DFT results

| Formula | Symmetry | Theory | Lattice constant a [Å] | Lattice constant b [Å] | Lattice constant c [Å] |
|---|---|---|---|---|---|
| monoclinic Bi$_5$S$_7$ | C2/m | r²SCAN | 13.24 | 4.145 | 12.02 |